crystal, system, method, remark, result
"fcc Rh(322) with a flat, clean surface", primitive surface cell, PBEsol + Boltzmann transport, the same calculation in r2SCAN missed its lab check, "non-specularity 1 − p of electron scattering (0 if specular) 0.802; resistivity size-effect coefficient per surface, Δρ × t, thick-film limit, average over current directions 4.42 μΩ cm nm; excess resistivity × film thickness per surface, thick-film limit, for current flow along [01-1] 3.86 μΩ cm nm; excess resistivity × film thickness per surface, thick-film limit, for current flow along [4-3-3] 4.98 μΩ cm nm; surface diffuseness 1 − p of the unrelaxed structure (0 = fully specular) 0.777; (ρ − ρ_bulk)·d per surface of a thick film in the fully diffuse limit 5.51 μΩ cm nm"
hcp Ru(11-20) roughened by a half-monolayer strip of its own atoms between two straight steps, "inter-step distance around 14.1 Å, slab cross-section 120 Å²", LAK + Boltzmann transport, the same calculation in r2SCAN missed its lab check, "non-specularity 1 − p of electron scattering (0 if specular) 0.802; resistivity size-effect coefficient per surface, Δρ × t, thick-film limit, average over current directions 6.16 μΩ cm nm; per-surface coefficient of the 1/thickness term in thick-film resistivity along [0001], parallel to the step edges 3.04 μΩ cm nm; excess resistivity–thickness product per surface in the thick-film limit, with current along [1-100] normal to the step edges 9.27 μΩ cm nm"
"Si-terminated fluorite CoSi2(111) with a flat, clean surface", "cut with its top layer 0.77 Å above the next (Co) layer, 147 Å² surface cell", r2SCAN + Boltzmann transport, this method missed its lab check on pure metals, "non-specularity 1 − p of electron scattering (0 if specular) 0.314; resistivity size-effect coefficient per surface, Δρ × t, thick-film limit 5.92 μΩ cm nm; surface diffuseness 1 − p of the unrelaxed structure (0 = fully specular) 0.314; (ρ − ρ_bulk)·d per surface of a thick film in the fully diffuse limit 18.88 μΩ cm nm"
"P21/m AuAl(010) with a flat, clean surface", "primitive surface cell, cell with β = 92°", PBEsol + spin-orbit coupling + Boltzmann transport, the same calculation in r2SCAN missed its lab check on pure metals, "non-specularity 1 − p of electron scattering (0 if specular) 0.239; resistivity size-effect coefficient per surface, Δρ × t, thick-film limit, average over current directions 5.00 μΩ cm nm; excess resistivity × film thickness per surface, thick-film limit, for current flow along [100] 7.16 μΩ cm nm; added resistivity times thickness per surface of a thick film (current perpendicular to [100]) 2.81 μΩ cm nm; surface diffuseness 1 − p of the unrelaxed structure (0 = fully specular) 0.239; (ρ − ρ_bulk)·d per surface of a thick film in the fully diffuse limit 20.95 μΩ cm nm"
fcc Ir(100) roughened by 0.75 monolayer of its own atoms on random lattice sites, "mean of 2 samples, 118 Å² surface cell", r2SCAN + Boltzmann transport, this method missed its lab check, "non-specularity 1 − p of electron scattering (0 if specular) 0.812; resistivity size-effect coefficient per surface, Δρ × t, thick-film limit 6.02 μΩ cm nm"
fcc Cu(110) with 0.25 ML of Cu adatoms on random lattice sites, "sample-averaged (N = 2), 108 Å² surface area per cell", r2SCAN + Boltzmann transport, this method missed its lab check, "non-specularity 1 − p of electron scattering (0 if specular) 0.282; resistivity size-effect coefficient per surface, Δρ × t, thick-film limit, average over current directions 3.71 μΩ cm nm; excess resistivity × film thickness per surface, thick-film limit, for current flow along [1-10] 3.13 μΩ cm nm; excess resistivity × film thickness per surface, thick-film limit, for current flow along [001] 4.29 μΩ cm nm"
Al-terminated CsCl-type NiAl(100) roughened by a compact island of about half a monolayer of its own atoms, surface area per cell: 131 Å², LAK + Boltzmann transport, the same calculation in r2SCAN missed its lab check on pure metals, "non-specularity 1 − p of electron scattering (0 if specular) 0.860; resistivity size-effect coefficient per surface, Δρ × t, thick-film limit 9.71 μΩ cm nm"
C54 TiSi2(001) with one adsorbed Si atom per cell, "157 Å² surface cell, with a the shortest axis and c the longest", LAK + Boltzmann transport, the same calculation in r2SCAN missed its lab check on pure metals; the bare face reconstructs in this cell, "non-specularity 1 − p of electron scattering (0 if specular) 0.459; resistivity size-effect coefficient per surface, Δρ × t, thick-film limit, average over current directions 7.51 μΩ cm nm; excess resistivity × film thickness per surface, thick-film limit, for current flow along [100] 7.60 μΩ cm nm; excess resistivity × film thickness per surface, thick-film limit, for current flow along [010] 7.43 μΩ cm nm; σ_diff per defect 30.1 Å²; Δ(ρd) at 1 defect/nm², relative to the clean surface 4.92 μΩ cm nm"
single Si atom adsorbed on the bcc Mo(110) surface in each periodic cell, surface area per cell: 112 Å², LAK + Boltzmann transport, the same calculation in r2SCAN missed its lab check, "non-specularity 1 − p of electron scattering (0 if specular) 0.351; resistivity size-effect coefficient per surface, Δρ × t, thick-film limit, average over current directions 3.82 μΩ cm nm; excess resistivity × film thickness per surface, thick-film limit, for current flow along [001] 4.79 μΩ cm nm; excess resistivity × film thickness per surface, thick-film limit, for current flow along [1-10] 2.86 μΩ cm nm; σ_diff per defect 29.0 Å²; Δ(ρd) at 1 defect/nm², relative to the clean surface 3.15 μΩ cm nm"
bcc W(100) with one adsorbed W atom per cell, 161 Å² surface cell, PBEsol + spin-orbit coupling + Boltzmann transport, the same calculation in r2SCAN missed its lab check; the bare face reconstructs in this cell, "non-specularity 1 − p of electron scattering (0 if specular) 0.645; resistivity size-effect coefficient per surface, Δρ × t, thick-film limit 13.04 μΩ cm nm; σ_diff per defect 35.6 Å²; Δ(ρd) at 1 defect/nm², relative to the clean surface 7.20 μΩ cm nm"
C54 TiSi2(001) under a thin melt-quenched Al2O3 layer, "layer of 51 atoms per nm², mean of 2 samples, 157 Å² surface cell, with a the shortest axis and c the longest", LAK + Boltzmann transport, the same calculation in r2SCAN missed its lab check on pure metals; a learned potential made the layer; the bare face reconstructs in this cell, "non-specularity 1 − p of electron scattering (0 if specular) 0.552; resistivity size-effect coefficient per surface, Δρ × t, thick-film limit, average over current directions 9.03 μΩ cm nm; excess resistivity × film thickness per surface, thick-film limit, for current flow along [100] 9.10 μΩ cm nm; excess resistivity × film thickness per surface, thick-film limit, for current flow along [010] 8.97 μΩ cm nm"
L12 Al3Li(111) with one adsorbed H atom per cell, 111 Å² surface cell, LAK + Boltzmann transport, the same calculation in r2SCAN missed its lab check on pure metals, "non-specularity 1 − p of electron scattering (0 if specular) 0.685; resistivity size-effect coefficient per surface, Δρ × t, thick-film limit 10.10 μΩ cm nm; σ_diff per defect 0.1 Å²; Δ(ρd) at 1 defect/nm², relative to the clean surface 0.02 μΩ cm nm"
MnP-structured PtSi(010) with 1 F adatom/cell, surface area per cell: 134 Å², PBEsol + Boltzmann transport, the same calculation in r2SCAN missed its lab check on pure metals, "non-specularity 1 − p of electron scattering (0 if specular) 0.521; resistivity size-effect coefficient per surface, Δρ × t, thick-film limit, average over current directions 15.61 μΩ cm nm; excess resistivity × film thickness per surface, thick-film limit, for current flow along [100] 16.99 μΩ cm nm; excess resistivity × film thickness per surface, thick-film limit, for current flow along [001] 14.29 μΩ cm nm; σ_diff per defect 30.6 Å²; Δ(ρd) at 1 defect/nm², relative to the clean surface 9.15 μΩ cm nm"
"NiSi(010) in the MnP structure with 4.4 × 10^14 O atoms/cm², deposited at random and then annealed", "sample-averaged (N = 2), 114 Å² surface area per cell", LAK + Boltzmann transport, the same calculation in r2SCAN missed its lab check on pure metals, "non-specularity 1 − p of electron scattering (0 if specular) 0.870; resistivity size-effect coefficient per surface, Δρ × t, thick-film limit, average over current directions 18.92 μΩ cm nm; excess resistivity × film thickness per surface, thick-film limit, for current flow along [100] 15.36 μΩ cm nm; excess resistivity × film thickness per surface, thick-film limit, for current flow along [001] 22.48 μΩ cm nm"